Computed values

Formula, Case, Theory, Remark, Largest Mo-O bond length inside the adsorbate [angstrom]
"MoO2Cl2 adsorbed on the Cl-precovered (4.8 nm⁻²), Si-terminated (112) surface of tetragonal MoSi2", A = 1.24 nm², rev-vdW-DF2, "the surface itself rearranges; the layer rearranges into a higher form than its reference, and a lower one may exist", 2.12